DFT results

| Formula | Space group | Functional | Optical reflectivity R at 450 nm [%] | Optical reflectivity R at 550 nm [%] | Optical reflectivity R at 633 nm [%] | Optical reflectivity R at 650 nm [%] |
|---|---|---|---|---|---|---|
| RbYbS2 | No. 166 | r²SCAN+rVV10 | 18 | 13 | 12 | 12 |
| ZrNiCuGa | No. 216 | r²SCAN | 44 | 41 | 48 | 49 |
| La3Cu4Si4 | No. 71 | r²SCAN | 50 | 49 | 48 | 48 |
| SrLa3Au4 | No. 123 | r²SCAN | 39 | 65 | 63 | 61 |
| Mg2ZrRh3 | No. 123 | r²SCAN | 46 | 49 | 55 | 56 |
| Au2InBi | No. 59 | r²SCAN | 70 | 75 | 78 | 78 |
| La3Pd6Ag2 | No. 229 | r²SCAN | 48 | 51 | 57 | 57 |
| SrPd2ZnGa | I-4m2 | r²SCAN | 52 | 65 | 75 | 75 |
| CaRh6Sb3As | No. 187 | r²SCAN | 49 | 52 | 49 | 49 |
| Sc2NiPt | P4/mmm | r²SCAN | 31 | 39 | 51 | 53 |
| Mg14NiBi | No. 187 | r²SCAN | 82 | 81 | 79 | 79 |
| Ba4Pt2Ag5 | No. 10 | r²SCAN | 44 | 43 | 46 | 46 |
| ordered ZnIn0.5Ga0.5 | No. 63 | r²SCAN | 87 | 86 | 85 | 85 |
| YPd2Al9 | No. 141 | r²SCAN | 67 | 66 | 69 | 70 |
| Ca5YbO6 | C2/m | r²SCAN | 9 | 9 | 9 | 9 |
| Zr2Ni4GaSb | No. 164 | r²SCAN | 51 | 48 | 45 | 45 |